P incorporated on the C sublattice (next to 4 Mo and 2 W) in ordered W0.5Mo0.5C (Pmm2) (25% P) was studied in GGA-PBEsol, where its unit cell dimension a equals 2.913 Å, its unit-cell parameter b equals 2.971 Å, its c equals 5.202 Å, its ⟨d⟩ from the doped site to its 6 NNs equals 2.310 Å and its lattice volume change on a per-atom basis equals 10.15 %.